Relaxed structures from a DFT study of these cases:
- the reaction Al(OCH3)* + F* + CH3OH(g) → Al(OCH3)2* + HF(g) at a top Al atom (originally bonded to 3 N and 3 F) on AlN(0001), with three F for every four top Al atoms
- the reaction Al(OCH3)* + F* + Si(CH3)3(OCH3)(g) → Al(OCH3)2* + SiF(CH3)3(g) at a top Al atom (originally bonded to 3 N and 3 F) on AlN(0001), with three F for every four top Al atoms
- a top Al atom (originally bonded to 3 N and 3 F) carrying 1 OCH3 (the surface has 1 F fewer) on AlN(0001), with three F for every four top Al atoms
- a top Al atom (originally bonded to 3 N and 3 F) carrying 2 OCH3 (the surface has 2 F fewer) on AlN(0001), with three F for every four top Al atoms

They can include metastable forms and reference structures, such as a clean host or a free molecule. Learned potentials proposed many of the starting structures, and made any amorphous part.

A slab (Al64C2F10H18N64O2), relaxed in r2SCAN+rVV10 with the first 76 atoms held:
160
Lattice="12.415 0 0 -6.2075 10.7517 0 0 0 30" pbc="T T F"
H 1.543 0.901 6
H 4.665 0.901 6
H 7.751 0.901 6
H 10.872 0.901 6
H 0 3.574 6
H 6.208 3.574 6
H -1.561 6.277 6
H 1.561 6.277 6
H 4.647 6.277 6
H 7.768 6.277 6
H -3.103 8.949 6
H 3.104 8.949 6
N 1.554 0.895 7.023
N 4.654 0.895 7.023
N 7.761 0.895 7.023
N 10.862 0.895 7.023
N 0 3.586 7.022
N 3.104 3.584 7.022
N 6.208 3.586 7.022
N 9.311 3.584 7.022
N -1.55 6.271 7.023
N 1.55 6.271 7.023
N 4.658 6.271 7.023
N 7.758 6.271 7.023
N -3.104 8.962 7.022
N 0 8.96 7.022
N 3.104 8.962 7.022
N 6.208 8.96 7.022
Al 0 1.792 7.617
Al 6.208 1.792 7.617
Al 3.104 1.865 7.586
Al 9.311 1.865 7.586
Al -1.615 4.443 7.586
Al 1.616 4.443 7.586
Al 4.592 4.443 7.586
Al 7.823 4.443 7.586
Al -3.104 7.168 7.617
Al 0 7.241 7.586
Al 3.104 7.168 7.617
Al 6.208 7.241 7.586
Al -4.719 9.819 7.586
Al -1.488 9.819 7.586
Al 1.488 9.819 7.586
Al 4.719 9.819 7.586
N 0 1.792 9.481
N 3.104 1.792 9.481
N 6.207 1.792 9.481
N 9.311 1.792 9.481
N -1.552 4.48 9.481
N 1.552 4.48 9.481
N 4.656 4.48 9.481
N 7.759 4.48 9.481
N -3.104 7.168 9.481
N 0 7.168 9.481
N 3.104 7.168 9.481
N 6.207 7.168 9.481
N -4.656 9.856 9.481
N -1.552 9.856 9.481
N 1.552 9.856 9.481
N 4.656 9.856 9.481
Al 1.552 0.896 10.069
Al 4.656 0.896 10.069
Al 7.759 0.896 10.069
Al 10.863 0.896 10.069
Al 0 3.584 10.069
Al 3.104 3.584 10.069
Al 6.207 3.584 10.069
Al 9.311 3.584 10.069
Al -1.552 6.272 10.069
Al 1.552 6.272 10.069
Al 4.656 6.272 10.069
Al 7.759 6.272 10.069
Al -3.104 8.96 10.069
Al 0 8.96 10.069
Al 3.104 8.96 10.069
Al 6.208 8.96 10.069
N -0.011 3.58 11.95
N 3.105 3.569 11.921
N 6.206 3.571 11.919
N 9.315 3.586 11.943
N 4.648 6.295 11.897
N 7.748 6.269 11.948
N 3.11 8.975 11.945
N 6.209 8.98 11.939
N 1.559 0.912 11.961
N 4.66 0.894 11.975
N 7.746 0.897 11.991
N 10.875 0.9 11.951
N -1.558 6.272 11.986
N 1.556 6.266 11.951
N -3.101 8.943 11.992
N 0.008 8.936 11.974
Al 9.335 1.803 12.544
Al 1.564 4.455 12.546
Al 4.651 4.5 12.472
Al 7.745 4.461 12.545
Al 3.116 7.176 12.538
Al 6.179 7.183 12.53
Al 0.005 1.799 12.6
Al 3.11 1.811 12.621
Al 6.183 1.824 12.6
Al -1.554 4.47 12.603
Al -3.128 7.128 12.597
Al 0.016 7.136 12.628
Al 1.558 9.831 12.572
Al -4.67 9.879 12.554
Al -1.527 9.854 12.581
Al 4.664 9.865 12.588
N 4.661 4.55 14.267
N 9.323 1.791 14.43
N 1.587 4.413 14.397
N 7.724 4.439 14.394
N 3.139 7.204 14.382
N 6.131 7.206 14.376
N -4.65 9.883 14.447
N 0.002 1.796 14.481
N 3.133 1.835 14.516
N 6.211 1.84 14.529
N -1.575 4.454 14.495
N -3.198 7.121 14.545
N 0.061 7.087 14.55
N -1.534 9.817 14.483
N 1.565 9.853 14.489
N 4.681 9.87 14.473
Al 7.767 0.913 14.784
Al -3.121 8.95 14.807
Al 1.723 6.165 15.008
Al 7.549 6.188 15.009
Al 1.57 0.937 15.107
Al 10.874 0.902 15.102
Al 0.028 3.59 15.074
Al 9.257 3.577 15.067
Al 3.242 3.686 15.118
Al 6.079 3.716 15.143
Al 4.632 6.216 15.076
Al 3.148 8.945 15.077
Al 6.221 8.95 15.065
Al 4.658 0.911 15.177
Al -1.56 6.227 15.154
Al 0.029 8.909 15.15
F 4.688 3.228 16.345
O 3.074 5.444 16.273
O 6.257 5.452 16.284
F 10.687 0.908 16.746
F 8.856 3.518 16.695
F 0.236 3.833 16.715
F 3.231 8.644 16.718
F 6.526 8.599 16.679
F 4.793 0.592 16.797
F 1.622 0.852 16.76
F -1.751 6.313 16.8
F 0.131 8.857 16.799
C 2.892 5.463 17.726
C 6.447 5.462 17.735
H 1.881 5.125 17.952
H 7.472 5.166 17.956
H 3.048 6.48 18.081
H 6.249 6.467 18.104
H 5.764 4.743 18.181
H 3.607 4.779 18.175

A slab (Al64C2F10H18N64O2), relaxed in r2SCAN+rVV10 with the first 76 atoms held:
160
Lattice="12.415 0 0 -6.2075 10.7517 0 0 0 30" pbc="T T F"
H 1.543 0.901 6
H 4.665 0.901 6
H 7.751 0.901 6
H 10.872 0.901 6
H 0 3.574 6
H 6.208 3.574 6
H -1.561 6.277 6
H 1.561 6.277 6
H 4.647 6.277 6
H 7.768 6.277 6
H -3.103 8.949 6
H 3.104 8.949 6
N 1.554 0.895 7.023
N 4.654 0.895 7.023
N 7.761 0.895 7.023
N 10.862 0.895 7.023
N 0 3.586 7.022
N 3.104 3.584 7.022
N 6.208 3.586 7.022
N 9.311 3.584 7.022
N -1.55 6.271 7.023
N 1.55 6.271 7.023
N 4.658 6.271 7.023
N 7.758 6.271 7.023
N -3.104 8.962 7.022
N 0 8.96 7.022
N 3.104 8.962 7.022
N 6.208 8.96 7.022
Al 0 1.792 7.617
Al 6.208 1.792 7.617
Al 3.104 1.865 7.586
Al 9.311 1.865 7.586
Al -1.615 4.443 7.586
Al 1.616 4.443 7.586
Al 4.592 4.443 7.586
Al 7.823 4.443 7.586
Al -3.104 7.168 7.617
Al 0 7.241 7.586
Al 3.104 7.168 7.617
Al 6.208 7.241 7.586
Al -4.719 9.819 7.586
Al -1.488 9.819 7.586
Al 1.488 9.819 7.586
Al 4.719 9.819 7.586
N 0 1.792 9.481
N 3.104 1.792 9.481
N 6.207 1.792 9.481
N 9.311 1.792 9.481
N -1.552 4.48 9.481
N 1.552 4.48 9.481
N 4.656 4.48 9.481
N 7.759 4.48 9.481
N -3.104 7.168 9.481
N 0 7.168 9.481
N 3.104 7.168 9.481
N 6.207 7.168 9.481
N -4.656 9.856 9.481
N -1.552 9.856 9.481
N 1.552 9.856 9.481
N 4.656 9.856 9.481
Al 1.552 0.896 10.069
Al 4.656 0.896 10.069
Al 7.759 0.896 10.069
Al 10.863 0.896 10.069
Al 0 3.584 10.069
Al 3.104 3.584 10.069
Al 6.207 3.584 10.069
Al 9.311 3.584 10.069
Al -1.552 6.272 10.069
Al 1.552 6.272 10.069
Al 4.656 6.272 10.069
Al 7.759 6.272 10.069
Al -3.104 8.96 10.069
Al 0 8.96 10.069
Al 3.104 8.96 10.069
Al 6.208 8.96 10.069
N 10.869 0.901 11.95
N -0.027 3.579 11.935
N 3.109 3.581 11.931
N 6.208 3.567 11.936
N 9.303 3.59 11.95
N 1.561 6.281 11.947
N 4.653 6.274 11.912
N 7.757 6.264 11.942
N 6.212 8.994 11.927
N 1.56 0.925 11.96
N 4.647 0.892 11.967
N 7.756 0.883 11.979
N -1.557 6.28 11.985
N -3.103 8.945 11.987
N 0.008 8.937 11.972
N 3.118 8.952 11.953
Al 9.331 1.806 12.547
Al 1.541 4.47 12.499
Al 4.661 4.489 12.526
Al 6.192 7.191 12.495
Al -4.665 9.889 12.547
Al -0.003 1.802 12.594
Al 3.107 1.821 12.621
Al 6.188 1.795 12.57
Al -1.564 4.479 12.593
Al 7.742 4.471 12.574
Al -3.129 7.135 12.603
Al 0.018 7.14 12.633
Al 3.131 7.158 12.579
Al 1.566 9.817 12.568
Al -1.53 9.851 12.574
Al 4.662 9.864 12.585
N 1.517 4.443 14.326
N 6.157 7.244 14.308
N 9.31 1.802 14.436
N 4.676 4.492 14.365
N 7.712 4.466 14.448
N -4.637 9.916 14.435
N -0.013 1.805 14.472
N 6.209 1.765 14.465
N 3.127 1.879 14.538
N -1.592 4.475 14.476
N 3.172 7.149 14.451
N -1.535 9.821 14.472
N 1.582 9.826 14.481
N 4.672 9.873 14.467
N -3.196 7.139 14.551
N 0.064 7.096 14.558
Al 7.774 0.882 14.774
Al -3.123 8.965 14.816
Al -0.009 3.601 15.044
Al 3.106 3.743 15.028
Al 1.704 6.149 15.045
Al 6.229 8.971 15.031
Al 10.864 0.903 15.104
Al 1.555 0.956 15.121
Al 6.149 3.591 15.105
Al 9.266 3.594 15.087
Al 4.746 6.218 15.119
Al 7.536 6.244 15.051
Al 0.029 8.914 15.145
Al 3.161 8.924 15.097
Al 4.65 0.901 15.155
Al -1.565 6.241 15.156
O 2.937 5.222 16.308
O 6.215 5.884 16.35
F 10.674 0.899 16.746
F 5.574 3.254 16.652
F 9.005 3.586 16.731
F 0.224 3.868 16.676
F 3.21 8.662 16.742
F 6.548 8.706 16.651
F 4.612 0.632 16.783
F 1.561 0.908 16.771
F -1.721 6.35 16.802
F 0.101 8.94 16.794
C 2.821 5.163 17.768
C 6.401 5.758 17.787
H 1.814 4.845 18.028
H 7.359 5.271 17.97
H 3.544 4.439 18.14
H 5.614 5.135 18.197
H 3.03 6.154 18.167
H 6.383 6.756 18.222

A slab (Al64C2F10H18N64O2), relaxed in r2SCAN+rVV10 with the first 76 atoms held:
160
Lattice="12.415 0 0 -6.2075 10.7517 0 0 0 30" pbc="T T F"
H 1.543 0.901 6
H 4.665 0.901 6
H 7.751 0.901 6
H 10.872 0.901 6
H 0 3.574 6
H 6.208 3.574 6
H -1.561 6.277 6
H 1.561 6.277 6
H 4.647 6.277 6
H 7.768 6.277 6
H -3.103 8.949 6
H 3.104 8.949 6
N 1.554 0.895 7.023
N 4.654 0.895 7.023
N 7.761 0.895 7.023
N 10.862 0.895 7.023
N 0 3.586 7.022
N 3.104 3.584 7.022
N 6.208 3.586 7.022
N 9.311 3.584 7.022
N -1.55 6.271 7.023
N 1.55 6.271 7.023
N 4.658 6.271 7.023
N 7.758 6.271 7.023
N -3.104 8.962 7.022
N 0 8.96 7.022
N 3.104 8.962 7.022
N 6.208 8.96 7.022
Al 0 1.792 7.617
Al 6.208 1.792 7.617
Al 3.104 1.865 7.586
Al 9.311 1.865 7.586
Al -1.615 4.443 7.586
Al 1.616 4.443 7.586
Al 4.592 4.443 7.586
Al 7.823 4.443 7.586
Al -3.104 7.168 7.617
Al 0 7.241 7.586
Al 3.104 7.168 7.617
Al 6.208 7.241 7.586
Al -4.719 9.819 7.586
Al -1.488 9.819 7.586
Al 1.488 9.819 7.586
Al 4.719 9.819 7.586
N 0 1.792 9.481
N 3.104 1.792 9.481
N 6.207 1.792 9.481
N 9.311 1.792 9.481
N -1.552 4.48 9.481
N 1.552 4.48 9.481
N 4.656 4.48 9.481
N 7.759 4.48 9.481
N -3.104 7.168 9.481
N 0 7.168 9.481
N 3.104 7.168 9.481
N 6.207 7.168 9.481
N -4.656 9.856 9.481
N -1.552 9.856 9.481
N 1.552 9.856 9.481
N 4.656 9.856 9.481
Al 1.552 0.896 10.069
Al 4.656 0.896 10.069
Al 7.759 0.896 10.069
Al 10.863 0.896 10.069
Al 0 3.584 10.069
Al 3.104 3.584 10.069
Al 6.207 3.584 10.069
Al 9.311 3.584 10.069
Al -1.552 6.272 10.069
Al 1.552 6.272 10.069
Al 4.656 6.272 10.069
Al 7.759 6.272 10.069
Al -3.104 8.96 10.069
Al 0 8.96 10.069
Al 3.104 8.96 10.069
Al 6.208 8.96 10.069
N 10.87 0.9 11.949
N -0.026 3.579 11.935
N 3.108 3.58 11.931
N 6.207 3.567 11.935
N 9.304 3.59 11.949
N 1.561 6.282 11.947
N 4.653 6.275 11.911
N 7.758 6.264 11.943
N 6.212 8.993 11.927
N 1.56 0.924 11.96
N 4.647 0.892 11.967
N 7.756 0.884 11.979
N -1.557 6.28 11.985
N -3.103 8.945 11.987
N 0.008 8.937 11.972
N 3.117 8.953 11.953
Al 9.331 1.806 12.546
Al 1.541 4.47 12.499
Al 4.659 4.49 12.523
Al 6.192 7.191 12.496
Al -4.665 9.888 12.547
Al -0.003 1.801 12.594
Al 3.107 1.82 12.622
Al 6.187 1.796 12.571
Al -1.564 4.479 12.594
Al 7.742 4.47 12.572
Al -3.128 7.135 12.603
Al 0.018 7.141 12.632
Al 3.131 7.159 12.578
Al 1.566 9.817 12.567
Al -1.53 9.852 12.576
Al 4.662 9.864 12.585
N 1.517 4.443 14.327
N 6.157 7.242 14.31
N 9.311 1.801 14.434
N 4.673 4.494 14.359
N 7.713 4.464 14.446
N 3.172 7.151 14.45
N -4.638 9.913 14.435
N -0.013 1.803 14.471
N 6.21 1.768 14.467
N 3.126 1.879 14.54
N -1.591 4.473 14.477
N -1.536 9.824 14.474
N 1.581 9.827 14.48
N 4.673 9.872 14.467
N -3.195 7.138 14.553
N 0.065 7.097 14.557
Al 7.774 0.883 14.772
Al -3.123 8.966 14.817
Al -0.008 3.599 15.044
Al 3.107 3.743 15.029
Al 1.705 6.151 15.042
Al 7.539 6.24 15.048
Al 6.229 8.97 15.033
Al 10.864 0.902 15.104
Al 1.555 0.953 15.121
Al 6.145 3.597 15.106
Al 9.266 3.592 15.086
Al 4.744 6.217 15.116
Al 0.029 8.916 15.144
Al 3.16 8.925 15.096
Al 4.65 0.905 15.161
Al -1.563 6.241 15.156
O 2.938 5.228 16.307
O 6.219 5.865 16.345
F 5.527 3.25 16.639
F 10.67 0.9 16.745
F 8.997 3.577 16.729
F 0.229 3.849 16.677
F 3.195 8.663 16.741
F 6.542 8.693 16.652
F 4.614 0.642 16.79
F 1.557 0.887 16.771
F -1.705 6.343 16.804
F 0.092 8.946 16.794
C 2.811 5.166 17.765
C 6.422 5.727 17.779
H 7.339 5.162 17.948
H 1.806 4.835 18.018
H 3.54 4.452 18.142
H 5.591 5.175 18.204
H 3.005 6.161 18.165
H 6.497 6.723 18.211

A slab (Al64C2F10H18N64O2), relaxed in r2SCAN+rVV10 with the first 76 atoms held:
160
Lattice="12.415 0 0 -6.2075 10.7517 0 0 0 30" pbc="T T F"
H 1.543 0.901 6
H 4.665 0.901 6
H 7.751 0.901 6
H 10.872 0.901 6
H 0 3.574 6
H 6.208 3.574 6
H -1.561 6.277 6
H 1.561 6.277 6
H 4.647 6.277 6
H 7.768 6.277 6
H -3.103 8.949 6
H 3.104 8.949 6
N 1.554 0.895 7.023
N 4.654 0.895 7.023
N 7.761 0.895 7.023
N 10.862 0.895 7.023
N 0 3.586 7.022
N 3.104 3.584 7.022
N 6.208 3.586 7.022
N 9.311 3.584 7.022
N -1.55 6.271 7.023
N 1.55 6.271 7.023
N 4.658 6.271 7.023
N 7.758 6.271 7.023
N -3.104 8.962 7.022
N 0 8.96 7.022
N 3.104 8.962 7.022
N 6.208 8.96 7.022
Al 0 1.792 7.617
Al 6.208 1.792 7.617
Al 3.104 1.865 7.586
Al 9.311 1.865 7.586
Al -1.615 4.443 7.586
Al 1.616 4.443 7.586
Al 4.592 4.443 7.586
Al 7.823 4.443 7.586
Al -3.104 7.168 7.617
Al 0 7.241 7.586
Al 3.104 7.168 7.617
Al 6.208 7.241 7.586
Al -4.719 9.819 7.586
Al -1.488 9.819 7.586
Al 1.488 9.819 7.586
Al 4.719 9.819 7.586
N 0 1.792 9.481
N 3.104 1.792 9.481
N 6.207 1.792 9.481
N 9.311 1.792 9.481
N -1.552 4.48 9.481
N 1.552 4.48 9.481
N 4.656 4.48 9.481
N 7.759 4.48 9.481
N -3.104 7.168 9.481
N 0 7.168 9.481
N 3.104 7.168 9.481
N 6.207 7.168 9.481
N -4.656 9.856 9.481
N -1.552 9.856 9.481
N 1.552 9.856 9.481
N 4.656 9.856 9.481
Al 1.552 0.896 10.069
Al 4.656 0.896 10.069
Al 7.759 0.896 10.069
Al 10.863 0.896 10.069
Al 0 3.584 10.069
Al 3.104 3.584 10.069
Al 6.207 3.584 10.069
Al 9.311 3.584 10.069
Al -1.552 6.272 10.069
Al 1.552 6.272 10.069
Al 4.656 6.272 10.069
Al 7.759 6.272 10.069
Al -3.104 8.96 10.069
Al 0 8.96 10.069
Al 3.104 8.96 10.069
Al 6.208 8.96 10.069
N 10.894 0.877 11.922
N -0.045 3.563 11.941
N 3.105 3.591 11.943
N 6.196 3.585 11.947
N 9.294 3.591 11.94
N 1.527 6.264 11.919
N 4.652 6.292 11.923
N 3.104 8.978 11.944
N 1.568 0.918 11.96
N 4.658 0.9 11.974
N 7.747 0.889 11.951
N -1.554 6.262 11.979
N 7.751 6.275 11.961
N 6.229 8.95 11.951
N -3.08 8.955 11.982
N 0.031 8.957 11.997
Al 9.334 1.778 12.473
Al 1.518 4.46 12.485
Al 3.083 7.169 12.488
Al -4.654 9.877 12.547
Al 0.001 1.782 12.588
Al 3.116 1.821 12.614
Al 6.209 1.806 12.59
Al -1.583 4.462 12.607
Al 4.653 4.516 12.558
Al 7.739 4.48 12.573
Al -3.111 7.143 12.579
Al 0.005 7.154 12.614
Al 6.188 7.161 12.609
Al 4.678 9.842 12.554
Al -1.51 9.865 12.586
Al 1.584 9.871 12.642
N 9.391 1.755 14.29
N 1.458 4.426 14.319
N 3.006 7.175 14.303
N 4.645 4.581 14.415
N 4.714 9.823 14.42
N -4.615 9.895 14.428
N -0.002 1.762 14.475
N 6.222 1.817 14.473
N 3.137 1.89 14.534
N -1.647 4.428 14.532
N 7.724 4.476 14.454
N 0.027 7.116 14.528
N 6.155 7.148 14.5
N -3.121 7.161 14.486
N -1.502 9.845 14.511
N 1.643 9.917 14.609
Al -3.091 8.966 14.802
Al 10.862 0.844 15.009
Al 7.843 1.054 15.044
Al 9.187 3.463 14.999
Al 3.077 3.764 14.994
Al 1.613 6.157 14.967
Al 1.577 0.933 15.118
Al 4.685 0.932 15.133
Al -0.039 3.552 15.052
Al 6.145 3.632 15.098
Al -1.569 6.24 15.143
Al 7.709 6.256 15.107
Al 3.223 8.878 15.059
Al 6.248 8.943 15.092
Al 4.481 6.386 15.17
Al 0.077 8.936 15.166
F 8.206 2.46 16.289
O 2.876 5.285 16.256
O 4.021 7.894 16.415
F 10.432 0.699 16.628
F 0.177 3.717 16.699
F 5.735 3.752 16.719
F 6.645 8.987 16.707
F 4.819 0.804 16.779
F 1.641 0.944 16.771
F 7.714 6.139 16.762
F -1.58 6.31 16.796
F 0.306 8.818 16.812
C 2.784 5.138 17.712
C 4.272 8.234 17.807
H 1.969 4.455 17.941
H 4.586 9.272 17.878
H 3.735 4.747 18.071
H 2.581 6.112 18.148
H 5.067 7.6 18.191
H 3.351 8.086 18.371
